{"compound": "diamond cubic silicon", "space_group": "Fd-3m", "system": "Bᵢ, charge +1, C3v symmetry, local vibrational mode: the only one", "method": "DFT-r2SCAN", "isotopic shift Δν in the harmonic approximation (¹⁰B relative to ¹¹B at the B atom of the defect) [cm⁻¹]": 30.1, "change in harmonic wavenumber when one silicon-28 atom 2.02 Å from the defect's boron is replaced by silicon-30 [cm⁻¹]": -2.3}
{"compound": "baddeleyite-type hafnium oxide", "system": "Oᵢ, charge 0, at a 3-fold site of O, C1 symmetry, local vibrational mode: the only one, mainly a stretch of O-O", "method": "DFT-r2SCAN", "remark": "its lab check passed, but had no case like this", "ν_harm(¹⁸O) − ν_harm(¹⁶O) for isotopic substitution of the defect O [cm⁻¹]": -25.2, "harmonic ¹⁶O → ¹⁸O isotope shift for an O atom 1.48 Å from the defect O atom [cm⁻¹]": -26.2}
{"compound": "4H-silicon carbide", "system": "Cᵢ–Ti_Si pair, 4H polytype, charge +2, Cs symmetry, local vibrational mode: the highest of 2, mainly a stretch of C-C", "method": "DFT-r2SCAN", "¹²C→¹³C isotope shift of the harmonic frequency for the defect's C atom [cm⁻¹]": -31.2, "harmonic isotope shift ν(¹³C) − ν(¹²C) for one C neighbor 1.27 Å from the defect's C [cm⁻¹]": -34.9}
{"compound": "α-quartz silica", "system": "Naᵢ–B_Si pair, charge +1, C1 symmetry, local vibrational mode: the 4th highest of 4, in a phonon gap", "method": "DFT-r2SCAN", "remark": "its lab check passed, but had no case like this; may lie within the host's longitudinal optical band", "isotopic shift Δν in the harmonic approximation (¹⁰B relative to ¹¹B at the B atom of the defect) [cm⁻¹]": 6.7}